Simulation summary

formula; symmetry; case; theory; result
Zr₂N₂ClBr; Pmm2; +1.6% biaxial strain in the (001) plane; MACE-MPA-0+D3(BJ) (machine-learned potential); "strain energy per atom 5.881 meV atom⁻¹; mean in-plane stress (negative in compression) 2.813 GPa"
GeSi₃O₈; C2/m; +1% uniaxial strain along [001]; PET-MAD-S 1.6 (machine-learned potential); "strain energy per atom 0.827 meV atom⁻¹; σ_uniaxial (tensile > 0) 3.069 GPa"
Cd₄Hg₄Te₇Se; P3m1; +2.4% biaxial strain in the (10-10) plane; Stillinger-Weber (force field); "strain energy per atom 8.332 meV atom⁻¹; mean in-plane stress (negative in compression) 1.665 GPa"
Ta₂NbSi₆; C222; +6.75% shear strain between [100] and [001]; PET-OMAD-S (machine-learned potential); "strain energy per atom 24.36 meV atom⁻¹; tangential stress 8.106 GPa"
HfZrO₄ (HZO); Pc; -1.5% biaxial strain in the (001) plane; PET-OMat-S+D3(BJ) (machine-learned potential); "strain energy per atom 6.414 meV atom⁻¹; mean in-plane stress (negative in compression) -5.854 GPa"
ZrSnS4; P2/m; +1% uniaxial strain along [001]; PET-OMAD-S+D3(BJ) (machine-learned potential); "strain energy per atom 0.636 meV atom⁻¹; σ_uniaxial (tensile > 0) 0.970 GPa"
trigonal tellurium; -; +1.6% uniaxial strain along [1-100], other dimensions held; revPBE; "strain energy per atom 1.102 meV atom⁻¹; σ_uniaxial (tensile > 0) 0.173 GPa"
SnSiGe₂; Pm; +3% shear strain between [001] and [010]; SevenNet-l3i5 (machine-learned potential); "strain energy per atom 1.707 meV atom⁻¹; tangential stress 0.721 GPa"